Simulation summary

crystal & symmetry & system & theory & result & experimental value \\
\hline
orthorhombic SnCSi & Imm2 & -1.2% biaxial strain in the (001) plane & r2SCAN & frequency of the lowest Γ-point optical mode (negative values denote imaginary frequencies) 89.84 cm-1 & - \\
tetragonal BaLuO2Cl & P4mm & - & r2SCAN & frequency of the lowest Γ-point optical mode (negative values denote imaginary frequencies) 114.3 cm-1; isotropic average of the lattice thermal conductivity tensor at 300 K 8.828 W/m-K; in-plane (⊥ c) lattice thermal conductivity at 300 K 11.53 W/m-K; lattice contribution to the c-axis thermal conductivity at 300 K 3.431 W/m-K; mean κ_lat of the monoisotopic crystal at T = 300 K 8.863 W/m-K & - \\
monoclinic Sr2La2O2Te3 & C2/m & - & PBEsol & frequency of the lowest Γ-point optical mode (negative values denote imaginary frequencies) 57.27 cm-1 & - \\
NaCl-type strontium oxide & - & +2.25% uniaxial strain along [001], other dimensions held & LDA & computed smallest direct gap 3.142 eV & unstrained SrO (NaCl type, Fm-3m): smallest direct gap = 5.79 eV (single crystal, 2 K, direct gap at X point) \\
monoclinic ordered Cd0.25Zn0.75Te0.25Se0.75 & Pm & - & PBEsol & effective mass of electrons 0.08 m0 & - \\
trigonal ordered YIn1.5Ga1.5N4 & P3m1 & - & LDA & orientationally averaged effective hole mass (harmonic average) 0.382 m0 & - \\
NiCu2In4 & R-3m & - & PBEsol & ΔHf 0.01 eV per atom & - \\
orthorhombic ordered In0.6Al0.4As & Imm2 & - & PBEsol & bulk modulus 62 GPa & - \\
tetragonal Gd2BiO2 & I4/mmm & +1% biaxial strain in the (001) plane & SCAN+rVV10 & net magnetization 2.80 μ_B/atom & - \\
orthorhombic ordered Sc0.8Ga0.2N & Immm & - & r2SCAN & orientationally averaged effective hole mass (harmonic average) 0.422 m0; shear modulus (VRH average) 146.5 GPa; VRH Young's modulus 357.7 GPa; Poisson's ratio from the Hill-averaged bulk and shear moduli 0.221; polycrystalline P-wave velocity 9.251 km/s & - \\
rhombohedral ordered In0.8Ga0.2P0.6As0.4 & R3m & +3% uniaxial strain along [11-20], other dimensions held & PBEsol & total energy per atom referenced to zero strain 7.415 meV/atom; stress along the uniaxial loading direction (positive for tension) 3.047 GPa & - \\
monoclinic Ca2N2Cl & C2/c & - & PBEsol & volume 16.4 Å^3/atom & - \\